intermetallic Sc4AgCu2Ga (R-3m, rhombohedral) | r²SCAN | formation energy: -0.39 eV per atom
Ca3SiO (Pnma, orthorhombic) | GGA-PBEsol | formation energy: -1.54 eV per atom
intermetallic RuSn2 (I4/mcm, tetragonal) | LDA+SOC | formation energy: -0.19 eV per atom
cadmium mercury sulfide CdHgS2 (P-4m2, tetragonal) | GGA-PBEsol | formation energy: -0.42 eV per atom